With DFT-LDA, we obtain for MgPbSSe (P-6m2) (remark: doubtful) a static dielectric constant of 34.4.
With DFT (PBEsol), we obtain for WC-type NbN (P-6m2) (remark: doubtful) an electrical resistivity at 300 K of 30.6 μΩ-cm. In experiments on NbN (phase not stated), the resistivity is 60 μΩ cm (300 K, nitrided powder).